* RbCoSe2 (I-4m2): HSE06 hybrid DFT lowest q = 0 optical phonon frequency ν_opt (minus sign if imaginary) 70.42 cm^-1
* Ca2MgN2 (C2/m), +0.5% biaxial strain in the (001) plane: r2SCAN meta-GGA (remark: without LO-TO splitting) maximum zone-center phonon frequency (no LO-TO splitting) 571 cm^-1
* BeCd2S2Se (I-4m2): EV93 relative permittivity εr (electronic contribution, averaged over directions) 5.638, directionally averaged long-wavelength refractive index 2.374
* BeZn3SeTe2S (Pmm2): DFT (PBEsol) (remark: doubtful) relative permittivity εr (electronic contribution, averaged over directions) 7.659, directionally averaged long-wavelength refractive index 2.768
* Ta2Si (I4/mcm): PET-OMAD-S (machine-learned potential) cell volume per atom 16 Å3/atom
* In2SnS5 (P1): PET-MAD-S 1.6 (machine-learned potential) B0 18 GPa
* polar orthorhombic ZrO2, sheared by +1.2% between the [001] and [010] axes: r2SCAN meta-GGA calculated bandgap 4.4 eV; vs expt.: unstrained ZrO2 (phase not stated): band gap = 5.8 eV
* TlCdInBr6 (P312): r2SCAN meta-GGA electron effective mass m* 0.93 m_0
* SrAl2Te4 (Cccm): r2SCAN+D3(BJ)-ATM formation enthalpy -1.0 eV/atom
* Ce2Fe3CoP4 (C222): MACE-MPA-0 (machine-learned potential) cell volume per atom 15 Å3/atom
* Zr2CrAu (Fm-3m): SCAN (remark: doubtful: a missing or small moment may come from starting with too little spin, or none) D(E) averaged from about 0.2 eV below to about 0.2 eV above EF 0.970 states/eV per atom, average Fermi velocity 3.093 10⁵ m/s
* ordered AlP0.25As0.5Sb0.25 (P-42m), -1.2% uniaxial deformation along [110]: DFT (PBEsol) ΔE vs. the undeformed cell 1.102 meV/atom, σ (uniaxial, tension positive) -1.218 GPa